First-principles data

At the HSE06 level, SnTiO4 [Pc] shows a computed VBM–CBM gap of 3.74 eV.
At the r2SCAN level, chalcopyrite SnCdP2 shows a total magnetic moment per atom of 0.00 μB/atom.
At the r2SCAN level, LiTh3AsO5 [P4/nmm] (temperature: 300) shows a highest principal lattice thermal conductivity (LTC) at room temperature from an r2SCAN phonon BTE calculation of 10.12 W/m-K, an average lattice thermal conductivity κL at room temperature without isotope scattering (Boltzmann transport equation, r2SCAN) of 7.88 W/m-K, a relative weight of four-phonon processes in the scattering of heat-conducting phonons at room temperature (r2SCAN Boltzmann transport) of 4 % and a phonon mean free path at 50% cumulative lattice thermal conductivity at room temperature (BTE, r2SCAN) of 19.8 nm.
According to r2SCAN, Sc3LiO4 [I4/mmm] has a total magnetic moment per atom of 0.00 μB/atom.
At the r2SCAN, Reuss's bound at 300 K level, InNaS2 [I-42d] shows a r2SCAN Reuss-averaged bulk modulus at room temperature of 22 GPa.
At the HSE06 level, CuCsF6 [R-3] shows a computed smallest direct band-gap energy Eg,dir of 2.93 eV.
According to r2SCAN+rVV10, AgLa3SiSe7 [P63] has a theoretical density of 5.95 g/cm³, an energy relative to competing phases of -46 meV per atom and an atomization energy per atom of 4.98 eV per atom.
At the PBEsol level, Pd2Li3 [R-3m] shows a V/N of 14.4 Å3/atom.